Calculated properties

crystal  method  remark  distance to the nearest Co atom (at its lowest site) [Å]  height above the clean surface's outermost atom (at its lowest site) [Å]  Bader charge (at its lowest site) [e]  magnitude of its Hirshfeld spin moment (at its lowest site) [μB]
single adatom of Ru on Co(0001) with one quarter of its top-layer sites taken by In  RPBE  the adatom is metastable, as it's lower once it enters or rearranges the surface; the added element's arrangement is assumed  2.41  0.87  -0.32  1.90